{"compound": "amorphous In-Zn oxide (In:Zn = 1:1)", "system": "O atom (bonded to 1 In and 3 Zn; 3.37 Å from the defect) at interstitial H (charge +1; as a hydroxyl; nearest metals Zn at 2.5 Å, In at 2.6 Å, In at 2.6 Å, In at 2.7 Å and In at 3.1 Å)", "method": "HSE06 on r2SCAN geometries", "remark": "such values missed their lab check; a learned potential made the glass; includes a lasting rearrangement of the glass", "¹⁷O quadrupolar coupling constant C_Q [MHz]": 2.28}
{"compound": "Pd on W's site in amorphous Ru46W28N26", "system": "mean over sites", "method": "r²SCAN", "remark": "not checked against measurements; a learned potential made the glass; only 2 sites gave a value", "formation energy of the substitutional atom, bulk Pd and W references [eV]": 1.35}
{"compound": "bare TiN(100)", "system": "ordered monolayer of the amine C4H11N (R-NH2 → RNH2*, R = butyl), 4.48 molecules per nm², 2 per cell", "method": "BEEF-vdW on rev-vdW-DF2 geometries", "remark": "not checked against measurements", "reaction energy per molecule relative to the uncoated surface and gas-phase molecules (negative = favorable) [eV]": -0.67, "bare-substrate work function [eV]": 3.14}
{"compound": "Ti3AlC(001)/m-HfO2(001)/Ti3AlC(001) MIM structure", "system": "Ti atom (bonded to 1 O at 2.15 Å, 1 C at 2.15 Å, 1 B at 2.23 Å and 2 Al at 2.78 to 2.88 Å; bonded to the added B; in the electrode's outer plane) at interstitial B (0.6 Å outside the electrode's outer plane) in a stack", "method": "r²SCAN", "remark": "one small model of the interface; the stack's own moments are left out", "Bader charge on Ti in the ground state [e]": 1.32}